Computed values

SiH2CH3–H bond-breaking step SiH3CH3* → SiH2CH3* + H* on Si-terminated t-MoSi2(112) with 4.0 PF3 nm⁻² preadsorbed, 1.24 nm² cell by harmonic transition-state theory on rev-vdW-DF2 (remark: this method missed its lab check on clean surfaces' barriers; the surface itself rearranges; the layer rearranges into a lower form than its reference; the layer has a lower arrangement that the search missed; counts from the reactant's rearranged layer; the top may be too high, as its layer is in a higher form than the reactant's; the search may have missed a lower arrangement of the layer; only an estimate, as no saddle converged) => log10 of the forward rate constant in s⁻¹ (200 °C) 2.3, log10 of the forward rate constant in s⁻¹ (300 °C) 4.0, log10 of the forward rate constant in s⁻¹ (400 °C) 5.2
amorphous Al2O3 surface with F at an areal density of 7.2 atoms/nm², surface Al atom (bonded to F and 2 O, and to C of the adsorbate; 1.0 Å below the adsorbate-free surface's top heavy atom) beside intact adsorbed MgCp2, coverage 0.90 per nm² by r2SCAN ΔSCF on r2SCAN+rVV10 geometries (remark: its lab check passed, but had no case like this; one small patch, and a learned potential made the glass; the surface is metastable, as it has a lower form; partly dissociated, with a bond stretched by over 18%; a bond of the surface opens) => core-level Al 2p3/2 binding-energy shift (relative to the substrate's own line) -0.17 eV, initial-state part of the Al 2p3/2 shift (relative to the substrate's own line) -0.04 eV, final-state (screening) part of the Al 2p3/2 shift (relative to the substrate's own line) -0.13 eV
hexagonal boron nitride, (C_N + C_N) complex, at the measured lattice, charge +1, spin 1/2, about C2v symmetry, nucleus: N with 3 B at 1.44 Å, 2.59 Å from the atom with the most spin by HSE06 => net p spin on the atom (in its PAW sphere) 0.071 electrons
diffusion of the pair of substitutional Mn and a vacancy on Al sites in bulk L12 Al3Sc by RPBE (remark: not checked against measurements) => migration barrier 1.08 eV
(Zn, Hf)-codoped w-AlN with Zn on 16.7% and Hf on 16.7% of cation sites, (0001) film at -3% biaxial strain, one quasi-random Al32Zn8Hf8N48 cell, lowest unconstrained path found for polarization reversal in 48 formula units by HSE06 on r2SCAN+rVV10 geometries => calculated band gap (at the transition state) 3.24 eV
CH2CHCH* dissociating to CHCHCH* + H* on Al/Cu-terminated θ-CuAl2(101) by harmonic transition-state theory on r2SCAN+rVV10//rev-vdW-DF2 (remark: the same calculation in rev-vdW-DF2 missed its lab check on barriers; the surface itself rearranges) => log10 of the forward rate constant in s⁻¹ (200 °C) 2.7, log10 of the forward rate constant in s⁻¹ (300 °C) 4.6, log10 of the forward rate constant in s⁻¹ (400 °C) 5.9, log10 of the backward rate constant in s⁻¹ (300 °C, per site at unit coverages) 5.6
Ga_Si defect near the interface between amorphous SiO2 and the amorphous InGaZnO4 beneath it, 1.8 Å into the amorphous SiO2 from interface 2, at a site bonded to 4 O by TASK (remark: one site in one model; involves a charge at which the stack's own anions bond to each other; not converged with the cell's size; the same calculation in HSE06 missed its lab check) => effective correlation energy U (charge 0) 0.08 eV
N_Si–H complex near the Si(001)/Si3N4 interface, 2.1 Å into the Si from interface 1 by HSE06 (remark: one site in one model; includes a wider rearrangement of the stack; not checked against measurements) => binding energy (positive if bound) relative to interstitial H 8.5 Å into the Si (Fermi level at the VBM of Si) 1.41 eV, binding energy (positive if bound) relative to interstitial H 8.5 Å into the Si (Fermi level at mid-gap of Si) 2.53 eV, binding energy (positive if bound) relative to interstitial H 8.5 Å into the Si (Fermi level at the CBM of Si) 2.36 eV
hydroxylated bixbyite In2O3(111) with 3.4×10¹⁴ cm⁻² bridging OH groups, reaction O-InMe2* + H2O2 → O-InMe(OMe)* + H2O (oxidant's insertion; following O-H* + InMe3 → O-InMe2* + CH4; the grafted In is bonded to one O and one OH of the surface), 1.78 nm² cell by HSE06-D3(BJ)//r2SCAN+rVV10 (remark: not checked against measurements; other bonds change too) => reaction energy (from the separated reactants to the separated products) -2.84 eV, reaction energy (from the separated reactants to the adsorbed products, before desorption) -3.66 eV, desorption energy of the gaseous product 0.82 eV
OH-terminated α-cristobalite SiO2(101) bearing 4.9 single Si–OH groups per square nanometer, C atom (in a molecule with no bond to the surface; bonded to 3 H and Si) of intact adsorbed SiMe(OMe)3, coverage 0.61 per nm² by PBEsol ΔSCF on r2SCAN+rVV10 geometries (remark: its lab check passed, but had no case like this) => core-level C 1s binding energy (from the vacuum level of the adsorbate-free surface, calibrated to one measured line) 290.90 eV
platinum in Fm-3m, A-type step on the (111) surface, unreconstructed, one layer high, from the vicinal (112) surface with terraces 6.4 Å wide, for the Pt atom with 10 neighbours within 3.32 Å by PBEsol => outward displacement from the bulk site (normal to the vicinal surface) 0.16 Å, mean change in its bond lengths from the bulk 0.5 %, centre of its occupied d states (relative to the Fermi level) -2.92 eV
gallium arsenide, Ti_i center, charge +1, 3 unpaired electrons, no free-carrier scattering, 1e20 defects/cm³ by r2SCAN + T-matrix and Boltzmann transport (remark: this method missed its lab check on dopants that give free carriers; the defect's scattering is probably a little low; leaves out scattering by the defect's spin or reorientation) => lattice thermal conductivity at 300 K (free paths limited by boundaries to 20 nm) 5.31 W/(m K), lattice thermal conductivity at 300 K (free paths limited by boundaries to 100 nm) 10.6 W/(m K), lattice thermal conductivity at 300 K (free paths limited by boundaries to 1000 nm) 19.4 W/(m K)
pristine Si(001)(2×1), band of the Si-Si stretch of SiH2 bonded to C and Si (mixed with the motion of the slab's own bonds; one mode per cell) at the reacting site after the step SiH3CH3(g) → SiH2CH3* + H* (at the two atoms of one dimer (bare Si and bare Si)), 2.4 nm² cell by rev-vdW-DF2 (remark: not checked against measurements; the product may have lower forms) => infrared intensity (per cell, field normal to the surface) 0.6 km/mol
B/1T-SnS2 monolayer (single adatom) by transition-state theory on PBEsol with r2SCAN+rVV10's prefactor (remark: the same calculation in r2SCAN+rVV10 missed its lab check on barriers) => rate per path of hopping in the easiest direction (25 °C) 2.2e-20 s⁻¹, rate per path of hopping in the easiest direction (100 °C) 9.2e-14 s⁻¹, rate per path of hopping in the easiest direction (250 °C) 3.3e-06 s⁻¹, rate per path of hopping in the easiest direction (400 °C) 0.051 s⁻¹
amorphous 2:3:1 indium-gallium-zinc oxide, O atom (neighbours Ga at 1.90 Å (which has 3 O), Zn at 1.94 Å (4 O), In at 2.13 Å (5 O); 1.94 Å from the defect) at an O vacancy (charge 0; the missing O was bonded to 2 In, 1 Ga and 1 Zn; nearest metals Ga at 1.6 Å, In at 1.7 Å, Zn at 2.1 Å, In at 2.5 Å and In at 3.5 Å), 1 eV broadening, energy scale calibrated to ZnO's measured peak by r2SCAN with a full core hole (remark: such values missed their lab check; a learned potential made the glass) => onset of the O K-edge absorption (where the cross-section reaches 0.25 Mb) 531.47 eV, centroid of the O K-edge absorption (over 528 to 548 eV) 538.20 eV, peak energy of the O K-edge absorption (1st of 3 peaks) 533.1 eV, peak energy of the O K-edge absorption (2nd of 3 peaks) 535.4 eV, peak energy of the O K-edge absorption (3rd of 3 peaks) 540.2 eV
wet-etch step in which aqueous F⁻ breaks the Si-Br bond of Si(SiH3)3-Br (a model cluster for silicon previously etched with a halogen), 2 further explicit waters, etchant at 1 mol/L, associative path by B3LYP-D4/C-PCM (remark: this method missed its lab check; rough, as its top isn't a saddle) => Gibbs energy rise at 25 °C (between the two points that set ωB97M-V's barrier) 37.5 kJ/mol